We ran DFT-r2SCAN on a Zn atom (bonded to 5 O; 3.47 Å from the defect) at an O vacancy holding one H (charge +1; as H on metal; the missing O was bonded to 1 In, 1 Ga and 1 Zn; nearest metals Ga at 1.6 Å, Zn at 2.0 Å, In at 2.4 Å, Zn at 3.5 Å and Zn at 3.7 Å) in amorphous phase of In-Ga-Zn-O with 2:1:2 cation stoichiometry (remark: not checked against measurements; a learned potential made the glass; without the cell's charged background, about 0.2 eV higher per unit of positive charge; with the core hole its sign may differ) and found that its initial-state Zn 1s core-level binding energy shift relative to the Zn average in the defect-free film is -0.05 eV and its initial-state chemical shift of the Zn 1s XPS binding energy from the same atom's defect-free value is -0.02 eV.
When a Zn atom (bonded to 4 O; 2.67 Å from the defect) at interstitial H (charge -1; as a hydroxyl; nearest metals Zn at 2.7 Å, In at 2.8 Å, In at 2.8 Å, In at 2.8 Å and Zn at 2.9 Å) in amorphous In-Ga-Zn oxide (In:Ga:Zn = 5:1:3) is calculated with DFT-r2SCAN (remark: not checked against measurements; a learned potential made the glass; it may ionize in a larger cell; metals trap two of the electrons, and in HSE06 such forms are almost never as stable as charge +1; includes a lasting rearrangement of the glass; without the cell's charged background, about 0.2 eV higher per unit of positive charge; with the core hole its sign may differ), the initial-state Zn 1s core-level binding energy shift relative to the Zn average in the defect-free film is 0.08 eV and the initial-state chemical shift of the Zn 1s XPS binding energy from the same atom's defect-free value is 0.29 eV.
When a Zn atom (bonded to 4 O; 3.66 Å from the defect) at interstitial H (charge -1; as a hydroxyl; nearest metals Zn at 2.3 Å, Zn at 2.4 Å, Ga at 2.5 Å, Zn at 2.5 Å and Zn at 2.6 Å) in amorphous Ga-Zn-O with Ga:Zn = 1:5 is calculated with DFT-r2SCAN (remark: not checked against measurements; a learned potential made the glass; it may ionize in a larger cell; metals trap two of the electrons, and in HSE06 such forms are almost never as stable as charge +1; includes a lasting rearrangement of the glass; without the cell's charged background, about 0.2 eV higher per unit of positive charge; with the core hole its sign may differ), the initial-state Zn 1s core-level binding energy shift relative to the Zn average in the defect-free film is 0.10 eV and the initial-state chemical shift of the Zn 1s XPS binding energy from the same atom's defect-free value is -0.08 eV.
When a Zn atom (bonded to 4 O and 1 H; to 4 O without the defect; 1.91 Å from the defect) at interstitial H (charge -1; as H on metal; nearest metals Zn at 1.7 Å, Zn at 1.9 Å, Zn at 2.3 Å, Zn at 2.6 Å and Zn at 3.1 Å) in amorphous In-Zn-O with In:Zn = 1:5 is calculated with DFT-r2SCAN (remark: not checked against measurements; a learned potential made the glass; usually not the lowest form at this charge; without the cell's charged background, about 0.2 eV higher per unit of positive charge; with the core hole its sign may differ), the initial-state Zn 1s core-level binding energy shift relative to the Zn average in the defect-free film is 0.11 eV and the initial-state chemical shift of the Zn 1s XPS binding energy from the same atom's defect-free value is 0.00 eV.
We ran DFT-r2SCAN on a Zn atom (neighbours O at 1.95 and 2.02 Å; H at 1.75 Å; nearest metal In at 2.54 Å; 1.55 Å from the defect) at an O vacancy holding one H (charge -1; as H on metal; the missing O was bonded to 2 In, 1 Ga and 1 Zn; nearest metals Zn at 1.6 Å, In at 2.0 Å, In at 2.7 Å, Ga at 3.3 Å and Zn at 3.4 Å) in InGaZnO4 in a low-density amorphous state at 5.53 g/cm³ (remark: not checked against measurements; a learned potential made the glass; metals trap two of the electrons, and in HSE06 such forms are almost never as stable as charge +1; includes a lasting rearrangement of the glass; without the cell's charged background, about 0.2 eV higher per unit of positive charge; with the core hole its sign may differ) and found that its initial-state Zn 1s core-level binding energy shift relative to the Zn average in the defect-free film is 0.92 eV and its initial-state chemical shift of the Zn 1s XPS binding energy from the same atom's defect-free value is -0.12 eV.
We ran DFT-r2SCAN on a Zn atom (bonded to 4 O; 3.22 Å from the defect) at an O vacancy holding one H (charge +1; as H on metal; the missing O was bonded to 3 In and 1 Zn; nearest metals In at 2.1 Å, In at 2.3 Å, Zn at 2.3 Å, In at 2.4 Å and Zn at 3.2 Å) in amorphous phase of In-Ga-Zn-O with 4:2:3 cation stoichiometry (remark: not checked against measurements; a learned potential made the glass; without the cell's charged background, about 0.2 eV higher per unit of positive charge; with the core hole its sign may differ) and found that its initial-state Zn 1s core-level binding energy shift relative to the Zn average in the defect-free film is 0.29 eV and its initial-state chemical shift of the Zn 1s XPS binding energy from the same atom's defect-free value is 0.00 eV.
We ran DFT-r2SCAN on a Zn atom (bonded to 4 O; 2.64 Å from the defect) (the higher in shift of 2 such) at interstitial H (charge +1; as a hydroxyl; nearest metals Zn at 2.5 Å, Zn at 2.5 Å, Zn at 2.6 Å, Zn at 2.6 Å and Zn at 2.6 Å) in amorphous In-Zn oxide (In:Zn = 1:3) (remark: not checked against measurements; a learned potential made the glass; includes a lasting rearrangement of the glass; without the cell's charged background, about 0.2 eV higher per unit of positive charge; with the core hole its sign may differ) and found that its initial-state Zn 1s core-level binding energy shift relative to the Zn average in the defect-free film is 0.06 eV and its initial-state chemical shift of the Zn 1s XPS binding energy from the same atom's defect-free value is 0.18 eV.
We ran DFT-r2SCAN on a Zn atom (bonded to 4 O; 2.59 Å from the defect) at interstitial H (charge -1; as a hydroxyl; nearest metals Ga at 2.4 Å, Zn at 2.5 Å, Zn at 2.6 Å, Zn at 2.7 Å and Ga at 2.9 Å) in amorphous phase of In-Ga-Zn-O with 1:3:6 cation stoichiometry (remark: not checked against measurements; a learned potential made the glass; metals trap two of the electrons, and in HSE06 such forms are almost never as stable as charge +1; includes a lasting rearrangement of the glass; without the cell's charged background, about 0.2 eV higher per unit of positive charge; with the core hole its sign may differ) and found that its initial-state Zn 1s core-level binding energy shift relative to the Zn average in the defect-free film is 0.36 eV and its initial-state chemical shift of the Zn 1s XPS binding energy from the same atom's defect-free value is 0.11 eV.
When a Zn atom (bonded to 4 O; 2.50 Å from the defect) at an O vacancy holding one H (charge +1; as H on metal; the missing O was bonded to 2 Ga and 1 Zn; nearest metals Ga at 1.8 Å, Zn at 1.9 Å, Zn at 2.5 Å, Ga at 3.2 Å and Zn at 3.6 Å) in amorphous Ga-Zn oxide (Ga:Zn = 1:2) is calculated with DFT-r2SCAN (remark: not checked against measurements; a learned potential made the glass; includes a lasting rearrangement of the glass; without the cell's charged background, about 0.2 eV higher per unit of positive charge; with the core hole its sign may differ), the initial-state Zn 1s core-level binding energy shift relative to the Zn average in the defect-free film is 0.68 eV and the initial-state chemical shift of the Zn 1s XPS binding energy from the same atom's defect-free value is 0.63 eV.
We ran DFT-r2SCAN on a Zn atom (bonded to 4 O; 2.95 Å from the defect) at interstitial H (charge -1; as H on metal; nearest metals In at 1.9 Å, In at 2.0 Å, In at 2.2 Å, Zn at 2.9 Å and Ga at 3.2 Å) in amorphous phase of In-Ga-Zn-O with 2:2:1 cation stoichiometry (remark: not checked against measurements; a learned potential made the glass; usually not the lowest form at this charge; without the cell's charged background, about 0.2 eV higher per unit of positive charge; with the core hole its sign may differ) and found that its initial-state Zn 1s core-level binding energy shift relative to the Zn average in the defect-free film is -0.12 eV and its initial-state chemical shift of the Zn 1s XPS binding energy from the same atom's defect-free value is -0.16 eV.
When a Zn atom (bonded to 4 O; to 5 O without the defect; 2.44 Å from the defect) at an O vacancy holding two H (charge +2; as one H on metal and a hydroxyl; the missing O was bonded to 1 In and 2 Zn; nearest metals Zn at 1.9 Å, In at 2.2 Å, Zn at 2.4 Å, In at 3.1 Å and Zn at 3.6 Å) in amorphous phase of In-Ga-Zn-O with 2:1:3 cation stoichiometry is calculated with DFT-r2SCAN (remark: not checked against measurements; a learned potential made the glass; without the cell's charged background, about 0.2 eV higher per unit of positive charge; with the core hole its sign may differ), the initial-state Zn 1s core-level binding energy shift relative to the Zn average in the defect-free film is 0.42 eV and the initial-state chemical shift of the Zn 1s XPS binding energy from the same atom's defect-free value is 0.97 eV.
We ran DFT-r2SCAN on a Zn atom (bonded to 4 O; 3.95 Å from the defect) at an O vacancy (charge 0; the missing O was bonded to 3 In and 1 Zn; nearest metals In at 1.2 Å, Zn at 2.1 Å, In at 2.3 Å, In at 3.1 Å and In at 3.2 Å) in amorphous In-Zn-O with In:Zn = 1:2 (remark: not checked against measurements; a learned potential made the glass; the structure isn't a minimum in HSE06; with the core hole its sign may differ) and found that its initial-state Zn 1s core-level binding energy shift relative to the Zn average in the defect-free film is 0.01 eV and its initial-state chemical shift of the Zn 1s XPS binding energy from the same atom's defect-free value is 0.14 eV.